Simulation summary

According to HSE06, the (1 1 0) surface plane of Ga2Pd6Sc in C2/m (7.7 Å thick layer) (remark: doubtful: it includes the strain energy of another functional's geometry) has a surface formation energy of 1.37 J/m^2.
At the SOGGA level, Sr4SbAsBr2 in I-4m2 (remark: doubtful) shows a total (electronic + ionic) dielectric constant of 14.4.